Computed values

Task: estimate the r²SCAN+rVV10 result for the (4-3-11) surface plane of S [R-3, No. 148].
Answer: surface energy 0.19 J/m2